monoclinic ordered Zr$_{0.5}$Ti$_{0.5}$Se$_2$ in P2/m, Bi-on-Ti substitution, site fraction 1/4 by r²SCAN+D3(BJ) → a 6.016 Å, b lattice parameter 3.759 Å, unit-cell parameter c 6.492 Å, average distance from the dopant site to its 6 nearest neighbors 2.867 Å, volume change per atom 3.274 %
orthorhombic Ge2 La5 Sn1 in Fmmm by DFT (r2SCAN) → a 11.85 Å, b lattice parameter 11.85 Å, unit-cell parameter c 14.27 Å
rhombohedral ordered In$_{0.5}$Ga$_{0.5}$P$_{0.5}$As$_{0.5}$ in R3m by DFT (r2SCAN) → a 4.087 Å, unit-cell parameter c 80.51 Å
ScPdCuSn in F-43m by DFT (r2SCAN) → a 6.465 Å
rhombohedral Al2 In1 N3 in R3, Sn-on-Al substitution (site 2 of 2), site fraction 1/8 by DFT (r2SCAN) → a 5.668 Å, unit-cell parameter c 16.22 Å, average distance from the dopant site to its 4 nearest neighbors 2.112 Å, volume change per atom 4.293 %
trigonal Al1 Pd3 Sc2 in P-3m1 by DFT (r2SCAN) → a 4.546 Å, unit-cell parameter c 11.13 Å, ρ 7.272 g cm⁻³, average nearest-neighbor distance 2.721 Å, shortest interatomic contact 2.695 Å
L1₁-ordered PtCu, Sn-on-Pt substitution, site fraction 1/16 by DFT (r2SCAN) → a 2.736 Å, unit-cell parameter c 12.75 Å, average distance from the dopant site to its 12 nearest neighbors 2.722 Å, volume change per atom 1.210 %
trigonal ordered W$_{0.75}$Mo$_{0.25}$Se$_{0.75}$Te$_{1.25}$ in P3m1, Nb-on-W substitution (next to 6 Se), site fraction 1/9 by r²SCAN+rVV10 → a 3.461 Å, unit-cell parameter c 27.55 Å, average distance from the dopant site to its 6 nearest neighbors 2.607 Å, volume change per atom 0.562 %